Simulation summary

K3SiS3 (space group C2/m) was studied in DFT (r2SCAN), where its energy gain upon hole self-trapping equals 0.57 eV and its single-particle level of the hole polaron measured from the VBM equals 1.46 eV.
Ba₂SiSe₄ (space group Pnma, no. 62) was studied in r2SCAN+rVV10, where its energy gain upon hole self-trapping equals 0.22 eV and its single-particle level of the hole polaron measured from the VBM equals 1.31 eV.